Task: estimate the r2SCAN+D3(BJ) result for Sc3AsS2Se4 [Cm, no. 8].
Answer: reciprocal of the direction-averaged inverse hole effective mass 0.763 mₑ

Task: estimate the AM05 result for KLiTlSb [R3m, no. 160] (remark: doubtful: the gap is so narrow that the bands may be inverted).
Answer: reciprocal of the direction-averaged inverse hole effective mass 0.413 mₑ

Task: estimate the r2SCAN+D3(BJ) result for Hg2SeS [P1, no. 1].
Answer: reciprocal of the direction-averaged inverse hole effective mass 1.017 mₑ, maximum zone-centre vibrational frequency of the computational cell 335.7 cm⁻¹ and ΔH_mix relative to HgSe (P3221) and HgS (P3221) 5.504 meV per atom

Q: What does PBEsol give for BaMgAg2V2O8 [P-3] (remark: doubtful)?
A: The reciprocal of the direction-averaged inverse hole effective mass is 2.128 mₑ.

Q: What does HSE06 give for KZn2BO3Br2 [R32, no. 155] (remark: doubtful)?
A: The reciprocal of the direction-averaged inverse hole effective mass is 1.974 mₑ.

Task: estimate the r2SCAN result for AlIn3PAsSb2 [Cm, no. 8].
Answer: reciprocal of the direction-averaged inverse hole effective mass 0.102 mₑ, maximum zone-centre vibrational frequency of the computational cell 371.4 cm⁻¹ and ΔH_mix relative to In4PAsSb2 (I-42m) and Al4PAsSb2 (I-42m) 1.773 meV per atom

Task: estimate the r2SCAN result for KLi2BiS4 [I-42m, no. 121].
Answer: reciprocal of the direction-averaged inverse hole effective mass 3.170 mₑ

Task: estimate the r2SCAN result for Sn2Ge2RuP4 [P1, no. 1].
Answer: reciprocal of the direction-averaged inverse hole effective mass 1.209 mₑ, maximum zone-centre vibrational frequency of the computational cell 389.1 cm⁻¹ and ΔH_mix relative to Ge4RuP4 (P1) and Sn4RuP4 (P1) 39.19 meV per atom

Task: estimate the r2SCAN result for SrHgF4 [P4/mmm] (remark: doubtful).
Answer: reciprocal of the direction-averaged inverse hole effective mass 2.276 mₑ

Q: What does PBEsol give for NaLi3Se2 [P-4m2, no. 115]?
A: The reciprocal of the direction-averaged inverse hole effective mass is 0.655 mₑ, the arithmetic mean of the Voigt and Reuss shear moduli is 17.95 GPa, the E_VRH is 45.36 GPa, the second-order elastic constant C11 is 58.67 GPa and the second-order elastic constant C12 is 19.23 GPa.

Task: estimate the HISS result for Rb5NaS2Te [P4/mmm, no. 123] (remark: doubtful).
Answer: reciprocal of the direction-averaged inverse hole effective mass 2.035 mₑ

Task: estimate the TM result for BeZn2S3 [Imm2, no. 44] (remark: doubtful: the cell isn't fully relaxed).
Answer: reciprocal of the direction-averaged inverse hole effective mass 0.482 mₑ